Computed values

Within r2SCAN+D3(BJ), a sheet of TaPtS2Se2 (Cm) (4 layers) (remark: doubtful) is found to have an electron work function of 4.81 eV.

Within SOGGA, Cs₂CeI₅Br (Cm) is found to have a mixing enthalpy with respect to P-3m1 Cs₂CeBr₆ and P-3m1 Cs₂CeI₆ of 2.447 meV/atom.

An As-on-S substitution (As_S) (next to 2 Mo and 1 W) in a sheet of WMoS₂Se₂ (on 1 of 12 sublattice sites) was studied in GGA-PBEsol, where its substitutional energy equals 2.20 eV.

The (1 1 0) face of Cs₃H₂F (I4/mmm) (thickness t = 6.1 Å) was studied in HSE, where its E_vac − E_CBM equals 0.53 eV.

Ti4IrCu (P4/mmm) was studied in GGA-PBEsol, where its average DOS within approximately ±0.2 eV of the Fermi level equals 0.543 states/eV per atom, its G_Hill equals 77.06 GPa, its VRH Young's modulus equals 199.3 GPa, its C11 equals 275.6 GPa, its C12 equals 102.5 GPa and its C13 equals 127.4 GPa.

Within r2SCAN+D3(BJ), a neutral Ag vacancy (site 1 of 3) in AgCu2 (Cm) (36-atom cell, Cu-rich) is found to have a formation enthalpy of 1.29 eV.

A neutral Fe vacancy (V_Fe) (9-fold site) in Fe₆Ga₂B (P31m) (27-atom supercell, referenced to the pure elements) was studied in HSE (remark: doubtful: it includes the strain energy of another functional's geometry), where its formation enthalpy equals 1.30 eV.

Within GGA-PBEsol, In₂MnMoO₆ (R3) is found to have a net magnetic moment μ of 0.69 μB per atom.

Within HSE, a Cu-on-Cd substitution (Cu_Cd) in NaCdSb (P4/nmm) (on 1 of 8 sublattice sites) is found to have a theoretical width of the largest electronic gap close to E_F of 0.746 eV and a theoretical occupied-unoccupied gap of 0.000 eV.

Within r2SCAN+SOC, a neutral N interstitial in HfTa5C5 (C2/m) (33-atom cell) is found to have an average DOS within approximately ±0.4 eV of the Fermi level of 0.292 states/eV per atom.

Within GGA-PBEsol, the (1 1 0) face of NbIr₅Ga₄ (P4/mmm) (thickness t = 8.3 Å) (remark: doubtful) is found to have an average DOS within approximately ±0.2 eV of the Fermi level of 0.600 states/eV per atom.

Within BLYP, the (100) surface of TiMnO4 (I-4m2) (7.4 Å film) is found to have an E_vac − E_CBM of 5.62 eV.

A neutral S vacancy (Vac_S) (site 6 of 6) in Mo₃VS₆Se₂ (Cm) (supercell size: 24 atoms) was studied in mBEEF, where its average DOS within approximately ±0.4 eV of the Fermi level equals 0.233 states/eV per atom, its spin polarization near E_F equals 0.69 %, its total spin magnetic moment of the cell equals 1.309 μB and its largest atomic spin magnetic moment equals 0.998 μB.

Within GGA-PBEsol, an As-on-Te substitution (As_Te) (next to 3 Hf) in a sheet of Hf₃TiTe₈ (on 1 of 24 sublattice sites) is found to have a substitutional energy of 0.70 eV.

A neutral Mg vacancy (next to 1 Ca, 12 Mg and 1 Pd) in CaMg11Pd (C2/m) (52-atom cell) was studied in HSE, where its average DOS within approximately ±0.4 eV of the Fermi level equals 0.413 states/eV per atom.

A neutral Ga vacancy (V_Ga) (next to 10 Ga, 1 Sr and 3 Zn) in SrZn₃Ga₉ (P-1) (26-atom supercell, referenced to the pure elements) was studied in SOGGA (remark: doubtful: it includes the strain energy of another functional's geometry), where its formation enthalpy equals 0.65 eV.